* P substituting for Co at the coincidence interface of Si-terminated CoSi2(111) with Ta-terminated WC-type TaN(0001), one solute atom per 0.86 nm², matched at 7:12 surface cells, rotated by 10.9°, TaN strained by -2.2% and -2.2%: r²SCAN (remark: this method missed its lab check; an idealized interface, with no sites tried inside the TaN; the conductor would break within itself first) Δ(2γ_int) per solute atom in the Rice-Wang model, solute on the TaN fracture surface (negative = embrittling) -2.38 eV, change in Griffith work of interfacial separation due to the solute, per unit area, solute on the TaN free surface after cleavage -0.45 J/m2
* fluorinated α-Al2O3(0001), with 15.3 F per nm², reaction Al* + 3 F* → Al vacancy + AlF3(g) at a top Al atom (originally bonded to 3 O and 3 F), 1.37 nm² cell: HSE06-D3(BJ)//r²SCAN+rVV10 (remark: not checked against measurements) etch product desorption energy 4.60 eV
* cubic diamond (carbon), Hᵢ, in the lowest form on its migration path: PBEsol (remark: the same calculation in r2SCAN missed its lab check) lowest principal value of the elastic dipole tensor for q = +1, EF = E_VBM (positive = expansive) 5.5 eV, intermediate principal double-force moment of the defect (elastic dipole, positive = expansive), charge +1, Fermi level at the top of the valence band 5.8 eV, largest principal value of the elastic dipole tensor in charge state +1 with the Fermi level at the VBM (positive for lattice expansion) 18.2 eV
* surface decomposition of Ni(CO)* to Ni* + CO* over Ni(111): r²SCAN+rVV10//rev-vdW-DF2 (remark: the same calculation in rev-vdW-DF2 missed its lab check; the saddle has no imaginary mode on a rigid slab) activation barrier relative to the adsorbed reactant 0.16 eV
* W(C₂H₅)F₃(a) → WF₃(a) + C₂H₅(a) on the tungsten (110) surface: RPBE//rev-vdW-DF2 (remark: this method puts whole depositions too far uphill) energy of reaction with all species adsorbed separately -0.44 eV
* hybrid organosilica glass (SiCOH) with CH₂ substituted for one in four bridging oxygens (simulation cell Si₃₂C₁₆O₄₈H₃₂), reaction Si-O + HCl → Si-Cl + H-O of one molecule with one Si-O bond, at one 1.63 Å bond picked for a low transition state, with the attacked Si bonded to 3 O and 1 C, and the leaving O to 2 Si at an angle of 130° to the bond: rev-vdW-DF2 on r²SCAN+rVV10 geometries (remark: the same calculation in r2SCAN+rVV10 missed its lab check on reaction energies; the glass is a bond-switching model; the attacked bond doesn't fully break) E(product) − E(empty glass) − E(free molecule) 0.47 eV
* reaction Ru(C2H5)Cp(CO)2* → RuCp(CO)2* + C2H5* on Ru(0001) precovered with 10.1 O per nm², 1.59 nm² cell: r²SCAN+rVV10//rev-vdW-DF2 (remark: the same calculation in rev-vdW-DF2 missed its lab check on clean surfaces' barriers; any barrier to entering the layer is left out) transition-state level on the energy profile, with the gas-phase reactant as zero -0.59 eV
* interstitial hydrogen in amorphous gallium zinc oxide (Ga:Zn = 1:1): DD-PBE0 (remark: a learned potential made the glass; not checked against measurements; some of its traps are shallow in r2SCAN, and may ionise in a larger cell) site-to-site standard deviation of the energy difference between the OH configuration with two adjacent trapped electrons and the hydride configuration (q = -1) 0.43 eV
* Cr(CO)₆ adsorbed on the (0001) face of β-Si₃N₄ carrying 6.0 × 10¹⁴ cm⁻² NH₂ and 6.0 × 10¹⁴ cm⁻² NH, coverage 0.67 per nm², intact: rev-vdW-DF2//r²SCAN+rVV10 (remark: not checked against measurements) energy of adsorption, negative when adsorption is favorable -0.33 eV
* aqueous oxidation of the Si-Si bond of SiF-Si under the dimer of a nine-atom cage cut from Si(100) and capped with H (a cluster model of silicon) by peracetic acid, 3 further explicit waters, etchant at 1 mol/L, multistep oxidation: B3LYP-D4/C-PCM (remark: this method missed its lab check) Gibbs free energy increase at 25 °C between the two points that define the ωB97M-V barrier 69.8 kJ/mol
* HF on a fluorinated rutile GeO₂(110) slab with 5.6 terminal and 5.6 bridging F per square nanometre, coverage 0.93 per nm², intact: r²SCAN+rVV10 slab deformation energy 0.02 eV, adsorbate strain energy (distortion/interaction analysis) 0.00 eV, adsorbate-surface interaction energy relative to the deformed fragments -0.37 eV, nonlocal correlation contribution to the adsorption energy (dispersion) -0.08 eV, change in zero-point energy upon adsorption 0.06 eV, highest normal-mode wavenumber of the adsorbate in the harmonic approximation 3909 1/cm
* gaseous GeCl3(OtBu)⁻, doublet, anion of: (tert-butoxy)trichlorogermane: ωB97X-D3(BJ) maximum Hirshfeld atomic spin population for Cl 0.22, net spin population on the t-butoxy moiety from Hirshfeld partitioning 0.06
* diamond cubic silicon [Fd3̄m], In_Si-N_Si complex, charge 0, atom: In with 1 N at 2.51 Å and 3 Si at 2.55 Å, part of the defect: HSE06 ΔSCF on r²SCAN geometries (remark: such values missed their lab check, which had only other elements; one k-point can split like atoms by about 0.3 eV) In 3d BE shift referenced to the indium-on-silicon defect with charge -1 1.13 eV
* layer of adsorbed NH on Si/Ti-terminated C54-phase TiSi₂(131) (lattice parameters a < b < c), 1.11 nm² cell: rev-vdW-DF2 (remark: not checked against measurements; the surface itself rearranges; at best metastable in rev-vdW-DF2; a forced packing, past saturation) average formation energy per adsorbate at a coverage of 17.2 nm⁻², relative to gas-phase NH₃ and H₂ -0.26 eV
* gas-phase ion-pair formation e⁻ + Ir(C5Me5)(CO) → Ir(C5Me5)⁻ + CO⁺ + e⁻: PBE0-D3(BJ)//ωB97X-D3(BJ) (remark: not checked against measurements; a ground state's spin is unsure) minimum energy thermochemically required for the reaction at 0 K 16.24 eV
* gas-phase reaction Be(NMe2)2 → BeH(NMe2) + MeN=CH2: PBE0-D3(BJ) (remark: not checked against measurements) enthalpy change of the reaction at 298 K 196.6 kJ/mol, ΔrS(298 K, 1 bar) 171 J/(mol K)
* gaseous CF3COF⁺, doublet, cation of: trifluoroacetyl fluoride: ωB97X-D3(BJ) minimum Hirshfeld atomic charge q(F) 0.06 e, most positive Hirshfeld charge on a single F atom 0.11 e, Hirshfeld charge q(C) per atom 0.35 e, Hirshfeld atomic charge of O 0.02 e, min. Hirshfeld spin on one F atom 0.06, maximum Hirshfeld atomic spin population for F 0.09
* uncovered (0001) face of cobalt, surface Co atom (bonded to 9 Co, and to Cl and Hf of the adsorbate; 0.1 Å above the adsorbate-free surface's top heavy atom; one of 2 alike) beside intact adsorbed HfCl4, coverage 1.19 per nm²: r²SCAN on r²SCAN+rVV10 geometries ground-state q_Bader(Co) 0.10 e, q_Bader(Co) with the core hole (hole charge included) -0.01 e, on-site spin magnetic moment μs of Co (ground state, no core hole) 1.86 Bohr magnetons, spin moment on the cobalt atom in the core-hole final state 0.52 Bohr magnetons
* 4H-silicon carbide [P6₃mc], Fᵢ-Oᵢ complex, 4H polytype, charge 0, spin 1/2, about Cs symmetry, nucleus: Si with 1 O at 1.76 Å and 4 C at 1.83 to 2.22 Å, 2.22 Å from the atom with the most spin: HSE06 (remark: this charge is never the stable one) Voronoi spin population of the atom 0.022 electrons, spin-up minus spin-down s occupation in the atom's PAW sphere -0.003 electrons, l = 1 component of the spin population in the atom's PAW sphere -0.005 electrons, integrated d spin density inside the atomic PAW sphere 0.016 electrons
* non-crystalline InGaZnO₄ formed by cooling at 3 kelvin per picosecond, O atom (bonded to 2 In and 1 Ga; 3.36 Å from the defect) (the lower in coupling of 2 such) at interstitial H (charge +1; as a hydroxyl; nearest metals Zn at 2.4 Å, Zn at 2.4 Å, In at 2.5 Å, Ga at 2.6 Å and Ga at 2.9 Å): LAK on r²SCAN geometries (remark: such values missed their lab check; a learned potential made the glass; includes a lasting rearrangement of the glass) ¹⁷O quadrupolar coupling constant C_Q 3.80 MHz
* one Ir atom on free-standing pristine graphene, at 2% biaxial tension: HSE06+rVV10 on r²SCAN+rVV10 geometries (remark: the same calculation in r2SCAN+rVV10 missed its lab check) E_sheet + E_free atom − E_sheet+atom at the most stable site 1.35 eV, ETS − E_free atom for penetration through the sheet 6.09 eV
* ZrN (zirconium nitride) [Fm3̄m], aluminum atoms randomly occupying zirconium lattice sites, 12.0 per 100 lattice sites, or 24% of the Zr sites, atoms at rest, averaged over directions: LDA + Kubo-Greenwood on PBEsol geometries (remark: not checked against measurements) residual resistivity ρ0 72.5 uOhm cm, residual resistivity per unit defect concentration 6.0 μΩ cm per % of sites
* gas-phase dissociative ionization e⁻ + SbHMe → SbH⁺ + CH3 + 2 e⁻: CCSD(T)//ωB97X-D3(BJ) (remark: not checked against measurements) minimum energy thermochemically required for the reaction at 0 K 10.77 eV
* gaseous PMe2(NEt2), name: (diethylamino)dimethylphosphine: binary-encounter-Bethe (BEB) theory on Hartree-Fock orbitals with an ωB97M-V threshold (remark: not checked against measurements) total EI cross section (50 eV) 21.1 Å², total EI cross section (70 eV) 22.3 Å², total EI cross section (100 eV) 21.6 Å², total EI cross section (200 eV) 16.9 Å², total EI cross section (500 eV) 9.84 Å², total EI cross section (1000 eV) 5.94 Å²